With MACE-MPA-0 (machine-learned potential), we obtain for NiCo2Ge2 (#187) (remark: not the ground state) a stiffness matrix element C44 of 61.40 GPa, a Poisson's ratio νH in the Hill approximation of 0.335, a vL (polycrystal) of 5.607 km/s, a shear sound speed (polycrystalline) of 2.790 km/s and a Debye temperature derived from elastic moduli of 396.7 K.

Calculations on MgAg2Zn (P4/mmm) with PET-OMat-S (machine-learned potential) yield a stiffness matrix element C44 of 48.05 GPa, a Poisson's ratio νH in the Hill approximation of 0.369, a vL (polycrystal) of 3.648 km/s, a shear sound speed (polycrystalline) of 1.664 km/s and a Debye temperature derived from elastic moduli of 215.9 K.

Calculations on SrPd2ZnAl (I-4m2) with PET-OMat-S (machine-learned potential) yield a stiffness matrix element C44 of 26.29 GPa, a Poisson's ratio νH in the Hill approximation of 0.381, a vL (polycrystal) of 3.800 km/s, a shear sound speed (polycrystalline) of 1.665 km/s and a Debye temperature derived from elastic moduli of 204.5 K.

With MACE-MPA-0 (machine-learned potential), we obtain for In3GaPSb3 (#160) a stiffness matrix element C44 of 17.00 GPa, a Poisson's ratio νH in the Hill approximation of 0.311, an empirically estimated Vickers hardness of 3.038 GPa, a vL (polycrystal) of 3.734 km/s, a shear sound speed (polycrystalline) of 1.955 km/s and a Debye temperature derived from elastic moduli of 205.2 K.

Calculations on MgBeSnPbAs4 (#82) with PBEsol yield a stiffness matrix element C44 of 34.66 GPa, a highest Γ-point phonon frequency of the simulation cell of 494.1 cm⁻¹, a MgBeSn2As4–MgBePb2As4 mixing energy (I-4 endmembers as reference) of 5.263 meV/atom, a Poisson's ratio νH in the Hill approximation of 0.294, a vL (polycrystal) of 4.098 km/s and a shear sound speed (polycrystalline) of 2.212 km/s.

With PET-OMat-S (machine-learned potential), we obtain for Nb6C5N (#162) a stiffness matrix element C44 of 97.44 GPa, a Poisson's ratio νH in the Hill approximation of 0.295, a vL (polycrystal) of 7.749 km/s, a shear sound speed (polycrystalline) of 4.178 km/s and a Debye temperature derived from elastic moduli of 618.7 K.

With AM05, we obtain for MgCu2TiS4 (#82) a stiffness matrix element C44 of 20.73 GPa, a highest Γ-point phonon frequency of the simulation cell of 408.6 cm⁻¹, a Poisson's ratio νH in the Hill approximation of 0.398, a vL (polycrystal) of 5.367 km/s, a shear sound speed (polycrystalline) of 2.206 km/s and a Debye temperature derived from elastic moduli of 276.3 K.

With PET-OMat-S (machine-learned potential), we obtain for FeRh5Pt4 (#123) (remark: not the ground state) a stiffness matrix element C44 of 120.0 GPa, a Poisson's ratio νH in the Hill approximation of 0.290, a vL (polycrystal) of 4.542 km/s, a shear sound speed (polycrystalline) of 2.472 km/s and a Debye temperature derived from elastic moduli of 337.1 K.

With PET-OMat-S (machine-learned potential), we obtain for Mg2Cd3S4Te (#160) a stiffness matrix element C44 of 12.85 GPa, a Poisson's ratio νH in the Hill approximation of 0.348, a vL (polycrystal) of 4.191 km/s, a shear sound speed (polycrystalline) of 2.021 km/s and a Debye temperature derived from elastic moduli of 225.5 K.

Calculations on RuCo4Si5 (#123) with PET-OMat-S (machine-learned potential) yield a stiffness matrix element C44 of 81.82 GPa, a Poisson's ratio νH in the Hill approximation of 0.365, a vL (polycrystal) of 6.429 km/s, a shear sound speed (polycrystalline) of 2.961 km/s and a Debye temperature derived from elastic moduli of 444.0 K.

Calculations on NaScBi2O6 (#146) with SevenNet-0 (machine-learned potential) yield a stiffness matrix element C44 of 39.32 GPa and a Poisson's ratio νH in the Hill approximation of 0.306.

Calculations on RbNaHg2Br6 (#148) with PET-OMat-S (machine-learned potential) yield a stiffness matrix element C44 of 2.71 GPa, a Poisson's ratio νH in the Hill approximation of 0.385, a vL (polycrystal) of 1.791 km/s, a shear sound speed (polycrystalline) of 0.774 km/s and a Debye temperature derived from elastic moduli of 76.75 K.

Calculations on NbAu2 (I4/mmm) with PET-OMat-S (machine-learned potential) yield a stiffness matrix element C44 of 59.13 GPa, a Poisson's ratio νH in the Hill approximation of 0.356, a vL (polycrystal) of 3.752 km/s, a shear sound speed (polycrystalline) of 1.772 km/s and a Debye temperature derived from elastic moduli of 227.2 K.

Calculations on TaNbMo2P4 (#156) with MACE-MPA-0 (machine-learned potential) yield a stiffness matrix element C44 of 158.5 GPa and a Poisson's ratio νH in the Hill approximation of 0.252.

Calculations on V2Al3 (P4/m) with SevenNet-l3i5 (machine-learned potential) yield a stiffness matrix element C44 of 60.04 GPa, a Poisson's ratio νH in the Hill approximation of 0.390, a vL (polycrystal) of 6.403 km/s, a shear sound speed (polycrystalline) of 2.723 km/s and a Debye temperature derived from elastic moduli of 376.0 K.

Calculations on Ir2PtCo3 (#123) with r2SCAN (remark: doubtful) yield a stiffness matrix element C44 of 140.8 GPa, a Poisson's ratio νH in the Hill approximation of 0.294, a vL (polycrystal) of 4.972 km/s, a shear sound speed (polycrystalline) of 2.686 km/s and a Debye temperature derived from elastic moduli of 378.1 K.